Simulation summary

Formula; System; Method; Remark; Zr–Zr contact density across the film/electrode interface [per nm²]; Shortest contact length between film Zr and electrode Zr atoms [Å]; d_avg for Zr_film–Zr_electrode contacts [Å]
a shorted capacitor of polar (Pca21) Hf0.5Zr0.5O2 (001) between Zr-ended ZrN(111) electrodes; 8 cation planes thick, ordered alloy, rock-salt ZrN strained to fit the film, abrupt single-domain model, polarization counted from cubic fluorite, at the interface that the polarization points away from; r2SCAN+rVV10; "not checked against measurements; the electrode is strained by up to 6.7%"; 11.4; 3.08; 3.49